HSE06 run on α-Al2O3 (R-3c), Ta on Al's site, net spin 3 μB at charge -1 and 2 μB at charge -2 (remark: one vibration describes it poorly; from an extrapolated curve; such values missed their lab check) finished: dimensionless Huang–Rhys coupling constant S for the defect relaxing in charge state -2 from its charge -1 geometry = 52
r2SCAN run on β-Si3N4, Hf–Ge complex (Hf_{Si}–Ge_{Si}), total magnetic moment 1 μB for q = -1 and 0 μB for q = -2, metastable configuration at q = -1 (remark: it has rearranged away from the named sites; one charge is never the lowest (negative U); one vibration describes it poorly; such values missed their lab check) finished: dimensionless Huang–Rhys coupling constant S for the defect relaxing in charge state -1 from its charge -2 geometry = 54, effective vibrational energy ħΩ of the charge -1 state along the -1/-2 configuration coordinate = 21 meV, dimensionless Huang–Rhys coupling constant S for the defect relaxing in charge state -2 from its charge -1 geometry = 62, effective vibrational energy ħΩ of the charge -2 state along the -1/-2 configuration coordinate = 18 meV, luminescence band width at 0 K for capture of an electron by the defect with charge -1 = 0.40 eV, emission linewidth at 0 K for hole capture by the -2 charge state = 0.40 eV
HISS run on monoclinic ZrO2, N incorporated on the O sublattice (N_{O}), on O bonded to 3 Zr at 2.09 Å on average, magnetization 0 μB per cell at charge +1 and 1 μB per cell at charge 0 (remark: one charge is never the lowest (negative U); a lower electronic state was found; one vibration describes it poorly; from an extrapolated curve; such values missed their lab check) finished: dimensionless Huang–Rhys coupling constant S for the defect relaxing in charge state 0 from its charge +1 geometry = 110
HISS run on InGaZnO4 (P2/m), Hf on In's site next to interstitial F, with its cations ordered, on the In site with 6 O neighbours at a mean 2.19 Å, net spin 1 μB at charge +1 and 0 μB at charge 0, in a metastable form at charge +1 (remark: one vibration describes it poorly; such values missed their lab check) finished: dimensionless Huang–Rhys coupling constant S for the defect relaxing in charge state +1 from its charge 0 geometry = 62, effective vibrational energy ħΩ of the charge +1 state along the +1/0 configuration coordinate = 18 meV, dimensionless Huang–Rhys coupling constant S for the defect relaxing in charge state 0 from its charge +1 geometry = 80, effective vibrational energy ħΩ of the charge 0 state along the +1/0 configuration coordinate = 29 meV, luminescence band width at 0 K for capture of an electron by the defect with charge +1 = 0.44 eV
HSE06 run on ZnSe, P incorporated on the Se sublattice (P_{Se}), overall spin moment 0 μB when the defect charge is +1, 1 μB when it is 0 (remark: one vibration describes it poorly; from an extrapolated curve; such values missed their lab check) finished: dimensionless Huang–Rhys coupling constant S for the defect relaxing in charge state +1 from its charge 0 geometry = 31
HISS run on monoclinic HfO2 (P21/c), F on O's site next to In on Hf's site, on the O site with 3 Hf neighbours at a mean 2.08 Å, net spin 1 μB at charge -1 and 0 μB at charge -2 (remark: one charge is never the lowest (negative U); it has rearranged away from the named sites; one vibration describes it poorly; from an extrapolated curve; such values missed their lab check) finished: dimensionless Huang–Rhys coupling constant S for the defect relaxing in charge state -2 from its charge -1 geometry = 66
r2SCAN run on rutile SnO2, C incorporated on the O sublattice (C_{O}), overall spin moment 1 μB when the defect charge is +3, 0 μB when it is +2 (remark: it has rearranged away from the named sites; the same atoms are lower as another defect; one vibration describes it poorly; such values missed their lab check) finished: dimensionless Huang–Rhys coupling constant S for the defect relaxing in charge state +3 from its charge +2 geometry = 40, effective vibrational energy ħΩ of the charge +3 state along the +3/+2 configuration coordinate = 46 meV, effective vibrational energy ħΩ of the charge +2 state along the +3/+2 configuration coordinate = 21 meV
r2SCAN run on wurtzite GaN (P63mc), Fe on Ga's site next to interstitial H, net spin 5 μB at charge +1 and 4 μB at charge 0, in a metastable form at charge +1 (remark: one vibration describes it poorly; such values missed their lab check) finished: dimensionless Huang–Rhys coupling constant S for the defect relaxing in charge state +1 from its charge 0 geometry = 9.6, effective vibrational energy ħΩ of the charge +1 state along the +1/0 configuration coordinate = 47 meV, dimensionless Huang–Rhys coupling constant S for the defect relaxing in charge state 0 from its charge +1 geometry = 23, effective vibrational energy ħΩ of the charge 0 state along the +1/0 configuration coordinate = 52 meV
r2SCAN run on InP, native P interstitial (P_{i}), overall spin moment 0 μB when the defect charge is +1, 1 μB when it is 0 (remark: a lower electronic state was found; one vibration describes it poorly; such values missed their lab check) finished: dimensionless Huang–Rhys coupling constant S for the defect relaxing in charge state +1 from its charge 0 geometry = 53, effective vibrational energy ħΩ of the charge +1 state along the +1/0 configuration coordinate = 14 meV, effective vibrational energy ħΩ of the charge 0 state along the +1/0 configuration coordinate = 12 meV
r2SCAN run on cuprite (Cu2O), Zn incorporated on the Cu sublattice (Zn_{Cu}), overall spin moment 0 μB when the defect charge is +1, 1 μB when it is 0 (remark: one vibration describes it poorly; such values missed their lab check) finished: dimensionless Huang–Rhys coupling constant S for the defect relaxing in charge state +1 from its charge 0 geometry = 19, effective vibrational energy ħΩ of the charge +1 state along the +1/0 configuration coordinate = 6 meV, dimensionless Huang–Rhys coupling constant S for the defect relaxing in charge state 0 from its charge +1 geometry = 10, effective vibrational energy ħΩ of the charge 0 state along the +1/0 configuration coordinate = 10 meV, emission linewidth at 0 K for hole capture by the 0 charge state = 0.13 eV
HSE06 run on hexagonal La2O3, Ge incorporated on the La sublattice (Ge_{La}), total magnetic moment 1 μB for q = 0 and 0 μB for q = -1, metastable configuration at q = -1 (remark: one charge is never the lowest (negative U); one vibration describes it poorly; such values missed their lab check) finished: dimensionless Huang–Rhys coupling constant S for the defect relaxing in charge state 0 from its charge -1 geometry = 45, effective vibrational energy ħΩ of the charge 0 state along the 0/-1 configuration coordinate = 35 meV, dimensionless Huang–Rhys coupling constant S for the defect relaxing in charge state -1 from its charge 0 geometry = 71, effective vibrational energy ħΩ of the charge -1 state along the 0/-1 configuration coordinate = 22 meV, luminescence band width at 0 K for capture of an electron by the defect with charge 0 = 0.49 eV
DD-r2SCAN run on GaAs, vacancy–Zn complex (V_{Ga}–Zn_{Ga}), overall spin moment 2 μB when the defect charge is 0, 1 μB when it is -1 (remark: the same atoms are lower as another defect; it has rearranged away from the named sites; one vibration describes it poorly; from an extrapolated curve; such values missed their lab check) finished: dimensionless Huang–Rhys coupling constant S for the defect relaxing in charge state 0 from its charge -1 geometry = 32